Q: What does HSEsol give for Ba₂WAlO₆ (I4/mmm)?
A: The density of states within about 0.4 eV of the Fermi level is 0.396 states/eV per atom.

Task: estimate the DFT (PBEsol) result for a neutral Cr vacancy in KCrO2 (P63/mmc) (32-atom cell) (remark: not the ground state).
Answer: mean outward shift of the defect site's first shell of neighbours 0.178 Å and largest shift of a host atom 0.220 Å

Q: What does TASK give for TaNbSn (I4mm)?
A: The density of states within about 0.2 eV of the Fermi level is 0.360 states/eV per atom and the mean Fermi velocity is 5.294 10⁵ m/s.

Q: What does HSE06@PBE give for Ga₇Te₁₀ (R32)?
A: The calculated widest gap near the Fermi level is 1.597 eV and the calculated gap between filled and empty levels is 1.597 eV.

Q: What does DFT (r2SCAN) give for YBiV₂O₈ (I4̄m2)?
A: The volume is 13.8 Å³ per atom.

Task: estimate the HSEsol result for the (110) surface of YScAgCu (P4mm) (film thickness 11.9 Å).
Answer: work function 3.41 eV

Task: estimate the DFT (PBEsol) result for Cu₃IrIn₈ (Pm3̄m).
Answer: volume 20.6 Å³ per atom

Q: What does MACE-MPA-0 (machine-learned potential) give for substitutional Ge on the Pt site (Ge_{Pt}) in L11 PtCu (R3̄m) (substituted fraction x = 1/16)?
A: The substitution energy is -0.04 eV.

Q: What does revM06 give for substitutional Sc on the Ti site (Sc_{Ti}) in tetragonal barium titanate (P4mm) (substituted fraction x = 1/8) (remark: doubtful)?
A: The net spin moment of the cell is 0.500 μB and the largest spin moment on one atom is 0.087 μB.

Q: What does DFT-LDA give for the (110) surface of Ba5AgZn4 (P4/mmm) (8.5 Å film)?
A: The work function is 1.32 eV.

Q: What does hybrid DFT (HSE06) give for substitutional Ir on the Ta site (Ir_{Ta}) in D022 TaPd₃ (I4/mmm) (substituted fraction x = 1/9)?
A: The substitution energy is 2.65 eV.

Q: What does DFT (PBEsol) give for a slab cut parallel to the (110) plane of HfZrCSi (~12 Å thick, indexed on the ordered crystal's axes, outermost Si replaced by Ti)?
A: The density of states within about 0.2 eV of the Fermi level is 0.596 states/eV per atom, the spin polarisation near the Fermi level is -4.78 % and the largest spin moment on one atom is 0.997 μB.

Task: estimate the DFT (r2SCAN) result for the (112̄0) surface of PdZnF₆ (R3̄) (film thickness 5.0 Å).
Answer: surface energy 0.85 J/m²

Q: What does DFT (r2SCAN) give for LaInOSe₂ (Aem2)?
A: The lattice constant a is 13.41 Å, the lattice constant b is 5.832 Å and the lattice constant c is 5.928 Å.

Q: What does DFT (r2SCAN) give for the (001) surface of Pb2PdCl6 (P21/c) (12.1 Å film)?
A: The surface energy is 0.18 J/m².

Task: estimate the DFT (PBEsol) result for vanadium dioxide (Cmcm).
Answer: net moment 0.33 μB per atom

Q: What does SevenNet-0 (machine-learned potential) give for the neutral Tl vacancy (V_{Tl}) in Tl₂Cu₂HfSe₄ (C2/m) (27 atoms per supercell, pure elements as reference)?
A: The defect formation energy is 0.31 eV.

Task: estimate the DFT (r2SCAN) result for substitutional Pd on the Fe site (Pd_{Fe}) in D019 Fe₃Ga (P6₃/mmc) (substituted fraction x = 1/18).
Answer: substitution energy -0.39 eV

Q: What does DFT-LDA give for Nb₂Ru₂CN (Imma)?
A: The calculated band gap is 0.00 eV.

Q: What does DFT (r2SCAN) give for HfZrO (P2/m)?
A: The bulk modulus is 174 GPa.

Q: What does AM05 give for Zr₃Ti₃GaBiSb (P6̄) (remark: doubtful: it includes the strain energy of another functional's geometry)?
A: The energy of mixing from Zr3Ti3GaSb2 and Zr3Ti3GaBi2 in the P-62m structure is 1.672 meV/atom.

Q: What does hybrid DFT (HSE06) give for the (001) surface of CaIrP (P213) (9.2 Å film)?
A: The work function is 3.94 eV.

Q: What does HISS give for the (010) surface of CaMg₂S₃ (Immm) (film thickness 8.1 Å)?
A: The calculated smallest direct gap is 4.629 eV.

Task: estimate the DFT (r2SCAN) result for the (10-10) surface of LaY2In6 (P6/mmm) (22.1 Å film) (remark: doubtful).
Answer: density of states within about 0.2 eV of the Fermi level 0.463 states/eV per atom